Relaxed structures from a DFT study of a neutral As atom on Sb's site in clean GaSb(110)

They can include metastable forms and reference structures, such as a clean host or a free molecule. Learned potentials proposed many of the starting structures, and made any amorphous part.

A slab (AsGa54H12Sb53), relaxed in r2SCAN+rVV10 with the first 24 atoms held:
120
Lattice="12.9505 0 0 0 12.2098 0 0 0 32.5" pbc="T T F"
H 2.158 3.586 6
H 6.475 3.586 6
H 10.792 3.586 6
H 2.158 9.691 6
H 6.475 9.691 6
H 10.792 9.691 6
H 0 0.906 6.122
H 4.317 0.906 6.122
H 8.634 0.906 6.122
H 0 7.011 6.122
H 4.317 7.011 6.122
H 8.634 7.011 6.122
Ga 0 0 7.404
Ga 4.317 0 7.404
Ga 8.634 0 7.404
Sb 2.158 4.579 7.404
Sb 6.475 4.579 7.404
Sb 10.792 4.579 7.404
Ga 0 6.105 7.404
Ga 4.317 6.105 7.404
Ga 8.634 6.105 7.404
Sb 2.158 10.684 7.404
Sb 6.475 10.684 7.404
Sb 10.792 10.684 7.404
Ga 2.158 2.965 9.506
Ga 6.475 2.965 9.507
Ga 10.792 2.965 9.507
Ga 2.159 9.07 9.507
Ga 6.475 9.07 9.507
Ga 10.792 9.07 9.507
Sb 0 1.44 9.584
Sb 4.317 1.44 9.584
Sb 8.634 1.44 9.584
Sb 0 7.546 9.583
Sb 4.317 7.546 9.583
Sb 8.634 7.545 9.584
Sb 2.158 4.485 11.679
Sb 6.475 4.485 11.681
Sb 10.792 4.484 11.681
Ga 0 6.01 11.722
Ga 4.317 6.01 11.722
Ga 8.634 6.01 11.723
Sb 2.158 10.59 11.681
Sb 6.476 10.589 11.682
Sb 10.792 10.589 11.682
Ga 0 12.115 11.723
Ga 4.317 12.115 11.723
Ga 8.634 12.115 11.724
Ga 2.158 2.961 13.845
Ga 6.476 2.962 13.849
Ga 10.792 2.962 13.849
Ga 2.158 9.065 13.847
Ga 6.476 9.066 13.85
Ga 10.792 9.066 13.85
Sb -0.001 1.435 13.869
Sb 4.317 1.435 13.868
Sb 8.634 1.435 13.869
Sb -0.001 7.539 13.868
Sb 4.317 7.539 13.868
Sb 8.634 7.539 13.869
Sb 2.158 4.482 16.011
Sb 6.477 4.482 16.018
Sb 10.79 4.482 16.018
Ga -0.001 6.007 16.016
Ga 4.318 6.007 16.016
Ga 8.634 6.012 16.022
Sb 2.158 10.588 16.014
Sb 6.476 10.587 16.018
Sb 10.791 10.587 16.018
Ga -0.001 12.113 16.018
Ga 4.318 12.112 16.016
Ga 8.634 12.114 16.019
Sb 4.319 1.435 18.165
Sb 8.633 1.429 18.172
Sb 12.948 1.435 18.165
Ga 2.159 2.958 18.176
Ga 6.477 2.961 18.187
Ga 10.79 2.961 18.187
Sb -0.001 7.542 18.163
Sb 4.318 7.542 18.162
Sb 8.633 7.544 18.172
Ga 2.158 9.067 18.183
Ga 6.474 9.071 18.192
Ga 10.793 9.071 18.192
Sb 2.159 4.475 20.342
Ga 0.003 6.012 20.309
Ga 4.314 6.012 20.309
Ga 8.634 6.007 20.317
Ga 0.003 12.121 20.318
Ga 4.314 12.121 20.318
Ga 8.634 12.104 20.322
Sb 6.474 4.476 20.36
Sb 10.794 4.475 20.359
Sb 2.159 10.587 20.352
Sb 6.469 10.576 20.374
Sb 10.799 10.575 20.374
Sb 0.01 1.467 22.476
Sb 4.307 1.467 22.476
Sb 8.633 1.456 22.471
Sb 0.016 7.554 22.471
Sb 4.3 7.555 22.471
Sb 8.634 7.552 22.48
Ga 2.158 3.03 22.582
Ga 6.473 2.993 22.576
Ga 10.794 2.993 22.576
Ga 2.158 9.113 22.567
Ga 6.47 9.087 22.593
Ga 10.797 9.087 22.594
Ga 0.102 5.503 24.104
Ga 4.216 5.503 24.104
Ga 8.634 5.553 24.179
Ga 0.003 11.672 24.158
Ga 4.315 11.672 24.158
Ga 8.634 11.666 24.158
As 2.159 4.316 24.695
Sb 6.427 4.276 24.915
Sb 10.842 4.276 24.914
Sb 2.159 10.38 24.921
Sb 6.472 10.386 24.929
Sb 10.796 10.386 24.929

A slab (AsGa54H12Sb53), relaxed in r2SCAN+rVV10 with the first 24 atoms held:
120
Lattice="12.9505 0 0 0 12.2098 0 0 0 32.5" pbc="T T F"
H 2.158 3.586 6
H 6.475 3.586 6
H 10.792 3.586 6
H 2.158 9.691 6
H 6.475 9.691 6
H 10.792 9.691 6
H 0 0.906 6.122
H 4.317 0.906 6.122
H 8.634 0.906 6.122
H 0 7.011 6.122
H 4.317 7.011 6.122
H 8.634 7.011 6.122
Ga 0 0 7.404
Ga 4.317 0 7.404
Ga 8.634 0 7.404
Sb 2.158 4.579 7.404
Sb 6.475 4.579 7.404
Sb 10.792 4.579 7.404
Ga 0 6.105 7.404
Ga 4.317 6.105 7.404
Ga 8.634 6.105 7.404
Sb 2.158 10.684 7.404
Sb 6.475 10.684 7.404
Sb 10.792 10.684 7.404
Ga 2.158 2.965 9.507
Ga 6.475 2.965 9.507
Ga 10.792 2.965 9.507
Ga 2.159 9.069 9.505
Ga 6.475 9.069 9.505
Ga 10.792 9.07 9.507
Sb 0 1.44 9.585
Sb 4.317 1.441 9.583
Sb 8.633 1.44 9.585
Sb 0 7.546 9.583
Sb 4.317 7.544 9.586
Sb 8.634 7.546 9.583
Sb 2.158 4.486 11.682
Sb 6.476 4.486 11.681
Sb 10.792 4.484 11.682
Ga 4.317 6.01 11.728
Ga 8.635 6.011 11.722
Ga 12.949 6.011 11.722
Sb 2.158 10.588 11.679
Sb 6.475 10.588 11.679
Sb 10.792 10.591 11.682
Ga 0.001 12.115 11.725
Ga 4.317 12.114 11.722
Ga 8.633 12.115 11.725
Ga 2.158 2.962 13.847
Ga 6.475 2.962 13.847
Ga 10.792 2.961 13.85
Ga 2.157 9.063 13.844
Ga 6.476 9.063 13.844
Sb 0 1.435 13.872
Sb 4.317 1.436 13.865
Sb 8.633 1.436 13.872
Sb 4.317 7.539 13.876
Sb 8.637 7.54 13.868
Sb 12.947 7.54 13.868
Ga 10.792 9.073 13.852
Sb 2.156 4.484 16.014
Sb 6.477 4.484 16.014
Sb 10.792 4.471 16.025
Ga 4.317 6.005 16.028
Ga 8.639 6.006 16.015
Ga 12.946 6.006 16.015
Sb 2.158 10.589 16.006
Sb 6.476 10.589 16.006
Sb 10.792 10.596 16.021
Ga 0.005 12.119 16.026
Ga 4.317 12.114 16.013
Ga 8.629 12.119 16.026
Sb 0.018 1.434 18.184
Sb 4.317 1.44 18.16
Sb 8.616 1.434 18.184
Ga 10.792 2.94 18.195
Ga 2.17 2.98 18.193
Ga 6.463 2.979 18.193
Sb -0.001 7.539 18.161
Sb 4.317 7.545 18.175
Sb 8.634 7.539 18.161
Ga 2.158 9.069 18.172
Ga 6.475 9.069 18.172
Ga 10.792 9.069 18.186
Ga 8.64 5.995 20.299
Ga 12.944 5.995 20.299
Ga 0.019 12.107 20.335
Ga 4.317 12.119 20.305
Ga 8.615 12.107 20.335
Sb 2.175 4.497 20.368
Sb 6.459 4.497 20.368
Sb 10.792 4.454 20.363
Ga 4.317 6.079 20.372
Sb 2.178 10.56 20.354
Sb 6.456 10.56 20.354
Sb 10.792 10.596 20.352
Sb 0.014 7.564 22.434
As 4.317 7.573 22.376
Sb 8.62 7.564 22.434
Sb 0.015 1.454 22.493
Sb 4.317 1.458 22.469
Sb 8.619 1.454 22.493
Ga 2.265 9.004 22.524
Ga 6.369 9.004 22.524
Ga 2.167 3.014 22.585
Ga 6.466 3.014 22.585
Ga 10.792 2.981 22.593
Ga 10.792 9.108 22.556
Ga 4.317 5.733 23.977
Ga 8.643 5.578 24.126
Ga 12.942 5.577 24.126
Ga 0.017 11.613 24.125
Ga 4.317 11.636 24.12
Ga 8.617 11.613 24.125
Sb 10.793 4.295 24.921
Sb 2.219 4.403 24.866
Sb 6.416 4.404 24.865
Sb 2.186 10.304 24.861
Sb 6.448 10.304 24.861
Sb 10.792 10.365 24.911

A slab (AsGa54H12Sb53), relaxed in r2SCAN+rVV10 with the first 24 atoms held:
120
Lattice="12.9505 0 0 0 12.2098 0 0 0 32.5" pbc="T T F"
H 2.158 3.586 6
H 6.475 3.586 6
H 10.792 3.586 6
H 2.158 9.691 6
H 6.475 9.691 6
H 10.792 9.691 6
H 0 0.906 6.122
H 4.317 0.906 6.122
H 8.634 0.906 6.122
H 0 7.011 6.122
H 4.317 7.011 6.122
H 8.634 7.011 6.122
Ga 0 0 7.404
Ga 4.317 0 7.404
Ga 8.634 0 7.404
Sb 2.158 4.579 7.404
Sb 6.475 4.579 7.404
Sb 10.792 4.579 7.404
Ga 0 6.105 7.404
Ga 4.317 6.105 7.404
Ga 8.634 6.105 7.404
Sb 2.158 10.684 7.404
Sb 6.475 10.684 7.404
Sb 10.792 10.684 7.404
Ga 2.158 2.968 9.513
Ga 6.476 2.966 9.507
Ga 10.791 2.966 9.507
Ga 2.159 9.068 9.505
Ga 6.474 9.069 9.507
Ga 10.793 9.069 9.507
Sb 0 1.443 9.583
Sb 4.317 1.443 9.583
Sb 8.634 1.441 9.583
Sb 0 7.543 9.583
Sb 4.317 7.543 9.583
Sb 8.634 7.546 9.583
Sb 2.158 4.483 11.695
Sb 6.478 4.484 11.683
Sb 10.789 4.484 11.683
Ga -0.001 6.008 11.722
Ga 4.317 6.008 11.722
Ga 8.634 6.016 11.725
Sb 2.158 10.59 11.677
Sb 6.474 10.59 11.68
Sb 10.793 10.59 11.68
Ga 0.001 12.115 11.719
Ga 4.316 12.115 11.719
Ga 8.634 12.114 11.721
Ga 6.479 2.956 13.847
Ga 10.789 2.956 13.847
Ga 2.158 9.068 13.843
Sb -0.001 1.434 13.864
Sb 4.317 1.434 13.864
Sb 8.634 1.422 13.873
Ga 2.158 2.958 13.868
Sb 0 7.542 13.863
Sb 4.316 7.542 13.863
Sb 8.634 7.55 13.87
Ga 6.47 9.074 13.851
Ga 10.797 9.074 13.851
Sb 2.158 4.482 16.042
Sb 6.474 4.48 16.01
Sb 10.794 4.48 16.01
Ga 0.003 6.006 16.005
Ga 4.314 6.006 16.005
Ga 8.634 6.002 16.006
Sb 2.158 10.59 16.011
Sb 6.457 10.587 16.027
Sb 10.81 10.587 16.027
Ga 0.013 12.132 16.024
Ga 4.303 12.132 16.024
Ga 8.634 12.094 16.023
Sb 8.634 1.432 18.157
Sb 0.019 1.465 18.173
Sb 4.297 1.465 18.173
Ga 6.476 2.958 18.18
Ga 10.791 2.958 18.18
Sb 0.02 7.51 18.168
Sb 4.297 7.51 18.168
Sb 8.633 7.534 18.151
Ga 6.462 9.041 18.184
Ga 10.805 9.041 18.184
Ga 2.158 9.061 18.173
Ga 2.158 3.042 18.283
As 2.158 4.488 20.32
Sb 6.452 4.477 20.345
Sb 10.815 4.477 20.345
Ga 0.108 5.927 20.292
Ga 4.209 5.927 20.292
Ga 8.634 6.009 20.299
Sb 2.159 10.577 20.343
Sb 6.475 10.571 20.338
Sb 10.792 10.571 20.338
Ga 4.322 12.107 20.289
Ga 8.634 12.106 20.299
Ga 12.946 12.107 20.289
Sb 0.017 1.491 22.407
Sb 4.299 1.492 22.407
Sb 8.633 1.454 22.45
Ga 2.158 3.08 22.398
Sb 0.023 7.534 22.424
Sb 4.293 7.534 22.425
Sb 8.633 7.557 22.455
Ga 6.458 9.079 22.54
Ga 10.809 9.078 22.54
Ga 6.477 2.996 22.557
Ga 10.79 2.996 22.557
Ga 2.158 9.103 22.565
Ga -0.001 5.556 24.128
Ga 4.319 5.556 24.128
Ga 8.634 5.556 24.141
Ga 8.634 11.645 24.112
Ga 0.022 11.706 24.104
Ga 4.295 11.706 24.104
Sb 2.159 4.235 24.811
Sb 6.474 4.272 24.906
Sb 10.794 4.272 24.906
Sb 2.159 10.406 24.896
Sb 6.446 10.395 24.867
Sb 10.822 10.395 24.867

A slab (AsGa54H12Sb53), relaxed in r2SCAN+rVV10 with the first 24 atoms held:
120
Lattice="12.9505 0 0 0 12.2098 0 0 0 32.5" pbc="T T F"
H 2.158 3.586 6
H 6.475 3.586 6
H 10.792 3.586 6
H 2.158 9.691 6
H 6.475 9.691 6
H 10.792 9.691 6
H 0 0.906 6.122
H 4.317 0.906 6.122
H 8.634 0.906 6.122
H 0 7.011 6.122
H 4.317 7.011 6.122
H 8.634 7.011 6.122
Ga 0 0 7.404
Ga 4.317 0 7.404
Ga 8.634 0 7.404
Sb 2.158 4.579 7.404
Sb 6.475 4.579 7.404
Sb 10.792 4.579 7.404
Ga 0 6.105 7.404
Ga 4.317 6.105 7.404
Ga 8.634 6.105 7.404
Sb 2.158 10.684 7.404
Sb 6.475 10.684 7.404
Sb 10.792 10.684 7.404
Ga 2.159 2.965 9.506
Ga 6.474 2.965 9.506
Ga 10.792 2.964 9.505
Ga 2.159 9.067 9.505
Ga 6.475 9.067 9.505
Ga 10.792 9.074 9.509
Sb 0.001 1.442 9.582
Sb 4.317 1.441 9.581
Sb 8.633 1.442 9.582
Sb 4.317 7.541 9.593
Sb 8.636 7.545 9.584
Sb 12.948 7.545 9.584
Sb 2.158 4.485 11.679
Sb 6.475 4.485 11.679
Sb 10.792 4.473 11.685
Ga 4.317 6.007 11.741
Ga 8.637 6.005 11.721
Ga 12.947 6.005 11.721
Sb 2.159 10.59 11.675
Sb 6.475 10.59 11.675
Sb 10.792 10.599 11.682
Ga 0.006 12.121 11.724
Ga 4.317 12.116 11.718
Ga 8.628 12.121 11.725
Ga 2.161 9.064 13.837
Ga 6.472 9.065 13.837
Ga 10.792 9.061 13.837
Sb 0.018 1.432 13.878
Sb 4.317 1.436 13.862
Sb 8.615 1.432 13.878
Ga 10.792 2.94 13.851
Ga 2.172 2.979 13.856
Ga 6.462 2.979 13.856
Sb 0.001 7.538 13.861
Sb 4.317 7.54 13.892
Sb 8.632 7.538 13.861
Sb 2.179 4.512 16.024
Sb 6.455 4.512 16.024
Sb 10.792 4.476 16.003
Ga 8.636 6.002 16.008
Ga 12.949 6.002 16.008
Sb 2.179 10.555 16.02
Sb 6.454 10.555 16.02
Sb 10.792 10.583 16.002
Ga 0.015 12.087 16.016
Ga 4.317 12.106 16.002
Ga 8.618 12.087 16.016
Ga 4.317 6.091 16.113
Sb 0.004 1.429 18.144
Sb 4.317 1.432 18.146
Sb 8.63 1.429 18.144
Sb 0.022 7.54 18.147
As 4.317 7.543 18.135
Sb 8.611 7.54 18.147
Ga 2.158 2.959 18.165
Ga 6.475 2.959 18.165
Ga 10.792 2.951 18.166
Ga 2.267 8.979 18.165
Ga 6.366 8.979 18.165
Ga 10.792 9.065 18.169
Ga 4.317 6.091 20.153
Sb 2.18 4.508 20.307
Sb 6.454 4.508 20.307
Sb 10.792 4.469 20.333
Ga 8.637 6.005 20.287
Ga 12.948 6.005 20.287
Sb 2.18 10.543 20.318
Sb 6.454 10.543 20.318
Sb 10.792 10.576 20.34
Ga 0.017 12.087 20.272
Ga 4.317 12.104 20.289
Ga 8.617 12.087 20.272
Sb 0.024 1.461 22.411
Sb 4.317 1.456 22.434
Sb 8.61 1.461 22.411
Sb 0 7.558 22.443
Sb 4.317 7.555 22.377
Sb 8.634 7.558 22.443
Ga 2.177 3.023 22.53
Ga 6.456 3.023 22.53
Ga 10.792 2.974 22.535
Ga 2.164 9.096 22.553
Ga 6.469 9.096 22.553
Ga 10.792 9.1 22.56
Ga 4.318 5.562 24.085
Ga 8.637 5.551 24.121
Ga 12.948 5.551 24.121
Ga 0.013 11.682 24.113
Ga 4.317 11.67 24.127
Ga 8.621 11.682 24.113
Sb 2.167 4.282 24.886
Sb 6.468 4.282 24.887
Sb 10.792 4.254 24.882
Sb 2.16 10.384 24.893
Sb 6.474 10.384 24.893
Sb 10.792 10.415 24.885

A slab (AsGa54H12Sb53), relaxed in r2SCAN+rVV10 with the first 24 atoms held:
120
Lattice="12.9505 0 0 0 12.2098 0 0 0 32.5" pbc="T T F"
H 2.158 3.586 6
H 6.475 3.586 6
H 10.792 3.586 6
H 2.158 9.691 6
H 6.475 9.691 6
H 10.792 9.691 6
H 0 0.906 6.122
H 4.317 0.906 6.122
H 8.634 0.906 6.122
H 0 7.011 6.122
H 4.317 7.011 6.122
H 8.634 7.011 6.122
Ga 0 0 7.404
Ga 4.317 0 7.404
Ga 8.634 0 7.404
Sb 2.158 4.579 7.404
Sb 6.475 4.579 7.404
Sb 10.792 4.579 7.404
Ga 0 6.105 7.404
Ga 4.317 6.105 7.404
Ga 8.634 6.105 7.404
Sb 2.158 10.684 7.404
Sb 6.475 10.684 7.404
Sb 10.792 10.684 7.404
Ga 2.17 2.979 9.515
Ga 6.463 2.979 9.515
Ga 10.792 2.95 9.503
Ga 2.163 9.067 9.499
Ga 6.47 9.067 9.499
Ga 10.792 9.063 9.499
Sb 0.015 1.437 9.589
Sb 4.317 1.441 9.581
Sb 8.619 1.437 9.589
Sb 0.002 7.545 9.58
Sb 4.317 7.542 9.598
Sb 8.631 7.544 9.58
Sb 2.178 4.512 11.689
Sb 6.456 4.512 11.689
Sb 10.792 4.478 11.669
Ga 8.636 6.003 11.714
Ga 12.948 6.003 11.714
Sb 2.18 10.557 11.687
Sb 6.454 10.557 11.687
Sb 10.792 10.587 11.667
Ga 0.015 12.091 11.72
Ga 4.317 12.108 11.712
Ga 8.618 12.091 11.72
Ga 4.317 6.089 11.81
Sb 0.004 1.429 13.847
Sb 8.629 1.429 13.847
Ga 10.792 2.95 13.829
Ga 2.158 2.96 13.829
Ga 6.475 2.96 13.829
Sb 0.023 7.539 13.848
As 4.317 7.538 13.835
Sb 8.611 7.539 13.848
Ga 2.267 8.977 13.827
Ga 6.366 8.977 13.827
Ga 10.792 9.063 13.828
Sb 4.317 1.433 13.851
Ga 4.317 6.091 15.864
Sb 2.179 4.514 15.967
Sb 6.455 4.514 15.967
Sb 10.792 4.477 15.989
Ga 8.636 6.003 15.987
Ga 12.948 6.003 15.988
Sb 2.18 10.553 15.971
Sb 6.453 10.553 15.971
Sb 10.792 10.582 15.992
Ga 0.016 12.086 15.975
Ga 4.317 12.105 15.993
Ga 8.618 12.086 15.975
Sb 0.019 1.433 18.111
Sb 4.317 1.436 18.132
Sb 8.615 1.433 18.111
Ga 10.792 2.94 18.143
Ga 2.172 2.98 18.137
Ga 6.461 2.98 18.137
Sb 0.001 7.538 18.133
Sb 4.317 7.54 18.086
Sb 8.632 7.538 18.134
Ga 2.162 9.064 18.157
Ga 6.472 9.064 18.157
Ga 10.792 9.062 18.16
Ga 4.317 6.002 20.236
Sb 2.158 4.472 20.322
Sb 6.476 4.472 20.322
Sb 10.792 4.459 20.319
Ga 8.638 6.002 20.274
Ga 12.947 6.002 20.274
Sb 2.159 10.582 20.325
Sb 6.475 10.582 20.325
Sb 10.792 10.594 20.319
Ga 0.007 12.123 20.269
Ga 4.317 12.117 20.281
Ga 8.627 12.123 20.269
Sb 0.003 1.457 22.431
Sb 4.317 1.455 22.438
Sb 8.631 1.457 22.431
Sb 4.317 7.56 22.393
Sb 8.638 7.563 22.424
Sb 12.946 7.563 22.424
Ga 2.161 2.999 22.546
Ga 6.473 2.999 22.546
Ga 10.792 2.995 22.547
Ga 2.159 9.099 22.538
Ga 6.475 9.099 22.538
Ga 10.792 9.112 22.538
Ga 4.318 5.571 24.098
Ga 8.637 5.568 24.117
Ga 12.949 5.568 24.116
Ga 0.003 11.665 24.117
Ga 4.317 11.661 24.121
Ga 8.631 11.665 24.117
Sb 2.162 4.291 24.884
Sb 6.473 4.291 24.885
Sb 10.793 4.281 24.888
Sb 2.159 10.374 24.886
Sb 6.475 10.375 24.886
Sb 10.792 10.385 24.888
